B3LYP-D4/C-PCM predicts that the second intermediate in the aqueous cleavage of the Si-Si bond of Si(SiH3)(NH2)(OH)-SiH3 (a cluster model of silicon with nitrogen) by OH⁻ (3 further explicit waters, etchant at 1 mol/L, associative path; at this point: with the bond broken and a new group on the center) has a distance between the central Si and the leaving Si of 4.170 Å.
ωB97M-V//ωB97X-D3(BJ) predicts that the EI fragmentation W(CO)(N<sub>2</sub>) + e⁻ → [CO]⁺ + W(N<sub>2</sub>) + 2e⁻ (gas phase) (remark: not checked against measurements; includes a large, rough spin-orbit shift; a ground state's spin is unsure) has a thermochemical threshold E<sub>th</sub>(0 K) of 15.17 eV.
HSE06 predicts that a vacancy–indium defect pair (VO–InHf) in monoclinic HfO<sub>2</sub> (No. 14) (on the O site with 3 Hf neighbours at a mean 2.08 Å, net spin 0 μB at charge -1 and 1 μB at charge -2) (remark: the host also self-traps holes; such energies were too low in their lab check) has a photon energy of vertical emission on hole capture at charge -2, if radiative of 4.59 eV.
RPBE + harmonic transition-state theory on rescaled r²SCAN geometries and vibrations predicts that diffusion of interstitial fluorine in TaSi<sub>2</sub> (No. 180) (in the fastest direction, nearly isotropic, under 1 bar each of HF and H2, as if the solution stayed dilute and no compound formed) (remark: not checked against measurements) has a log10 permeability in atoms/(m·s) at 100 °C of -43.3, a log10 permeability in atoms/(m·s) at 400 °C of -16.1 and a log10 permeability in atoms/(m·s) at 800 °C of -3.5.
HSE06 on r²SCAN geometries predicts that an O atom (bonded to 2 Ga and 1 Zn; 2.81 Å from the defect) at interstitial H (charge +1; as a hydroxyl; nearest metals Ga at 2.4 Å, In at 2.4 Å, Zn at 2.5 Å, Ga at 2.6 Å and Ga at 2.9 Å) in amorphous oxide with a metal composition of In:Ga:Zn = 2:3:1 (remark: such values missed their lab check; a learned potential made the glass) has a ¹⁷O NMR quadrupolar coupling parameter C_Q of 4.47 MHz.
r²SCAN+rVV10 gives (Sc, F) co-doped rutile TiO<sub>2</sub> with 1 Sc replacing Ti and 1 F replacing O in 16 formula units (lowest arrangement found, stress-free, space group Cm, the ideal rutile cell's axes a ≤ b) (remark: this method missed its lab check; functionals disagree on how polar it is; the cell is polar, so this may be a frozen ferroelectric's response; undoped rutile TiO2 comes out much too soft) a soft phonon frequency for polarization along a of 40 cm-1, a b-axis soft-mode frequency of 40 cm-1, a wavenumber of the soft transverse optical phonon polarised along c of 48 cm-1, a fractional soft-mode contribution to ε<sub>ion</sub> along a of 0.58, a relative weight of the soft mode in the phonon part of the permittivity (E ∥ b) of 0.58 and a proportion of the ionic dielectric response along c arising from the soft phonon of 0.54.
r²SCAN gives an O vacancy with added F near the interface of amorphous Al2O3 on amorphous InGaZnO4 (1.6 Å into the amorphous InGaZnO4 from interface 2) (remark: one site in one model; shallow levels aren't counted) a lowest-formation-energy charge state across the whole amorphous InGaZnO<sub>4</sub> band gap of 1 e.
r²SCAN gives a Zn atom (neighbours O at 1.93, 1.94, 1.95 and 2.09 Å; nearest metal Zn at 2.68 Å; 3.91 Å from the defect) at interstitial H (charge +1; as a hydroxyl; nearest metals Zn at 2.4 Å, Zn at 2.5 Å, Zn at 2.6 Å, Zn at 2.6 Å and Zn at 2.7 Å) in a-In-Zn-O (cation ratio In:Zn = 1:5) (remark: not checked against measurements; a learned potential made the glass; includes a lasting rearrangement of the glass; without the cell's charged background, about 0.2 eV higher per unit of positive charge; with the core hole its sign may differ) an initial-state chemical shift of the Zn 1s binding energy from its mean in the defect-free film of -0.09 eV and an initial-state contribution to the Zn 1s binding energy shift, referenced to the same atom with no defect present of 0.22 eV.